DFT results

Crystal & Symmetry & System & Method & Remark & Result \\
\hline
the sublimation 1/8 Li8(OtBu)8(s) → LiC4H9O(g) & - & molecular crystal, space group I-4, 1 formula unit per primitive cell & rev-vdW-DF2 & this method missed its lab check on differences between like compounds; the crystal's structure is less sure, from a coarse mesh & change in zero-point vibrational energy (ZPVE) upon sublimation -5.4 kJ/mol \\
InGaZnO4 & P2/m & vacancy on the gallium sublattice, ordered-cation model, N↑ − N↓ equivalent to 1 μB at q = 0 and 0 μB at q = -1 & DD-r²SCAN + one-dimensional multiphonon theory with HSE06 coupling & one charge is never the lowest (negative U); the same atoms are lower as another defect; from an extrapolated curve; near or past the s-wave limit, so it only shows fast capture; depends on where the coupling is taken; such values missed their lab check badly, and real capture can be far faster & direct multiphonon-emission cross section for valence-band hole capture at room temperature, q = -1 3.3e-16 cm² \\
NaCl-type AlN with 8.33% Ca and 8.33% Ge substitution on the cation sublattice & - & fully relaxed, single Al40Ca4Ge4N48 SQS & r²SCAN+rVV10 & - & CN_eff(Al) 5.8; average bond length of Al 2.039 Å; CN_eff(Ge) 5.8; average bond length of Ge 2.020 Å; CN_eff(Ca) 6.0; average bond length of Ca 2.232 Å \\
clean anatase-TiO2(101) slab & - & O atom (in Cl3MoO; bonded to Mo, and to Ti of the surface) of reacted MoOCl4 (split into Cl3MoO (on O and Ti) and Cl (on Ti)), coverage 0.86 × 10¹⁴ cm⁻² & HSE06 ΔSCF on r²SCAN+rVV10 geometries & not checked against measurements; other products may be lower & O 1s BE shift (reference: O attached to Mo in MoOCl4 vapor) -1.88 eV \\